Task: estimate the r2SCAN+U+rVV10 result for K$_{2}$CrI$_{4}$ (I4/mmm).
Answer: perceptual lightness L* 36, CIELAB a* (+ red, − green) -1, CIELAB b* -3 and chroma C* 3

Q: What does r2SCAN give for CaRu$_{4}$P$_{3}$ (P4/mmm)?
A: The perceptual lightness L* is 70, the CIELAB a* (+ red, − green) is 2, the CIELAB b* is -7 and the chroma C* is 8.